First-principles data

| Compound | Case | Method | Remark | Result |
|---|---|---|---|---|
| interstitial O at the coincidence interface of Al3Sc(111) with N-terminated WC-type TaN(0001) | most stable interstitial site, one solute atom per 0.87 nm², matched at 1:4 surface cells, rotated by 0°, TaN strained by -1.6% and -1.6% | r²SCAN | not checked against measurements; an idealized interface, with no sites tried inside the TaN | interstitial segregation energy with respect to bulk Al3Sc (negative if segregation is exothermic) -1.18 eV |
| interstitial N at the coincidence interface of Al3Sc(111) with Ti(0001) | one solute atom per 0.87 nm², matched at 1:4 surface cells, rotated by 0°, Ti strained by -1.6% and -1.6% | r²SCAN | not checked against measurements; an idealized interface, with no sites tried inside the Ti | ground-state-site segregation energy from an interstitial site in bulk Al3Sc (negative if energetically favourable) -1.70 eV |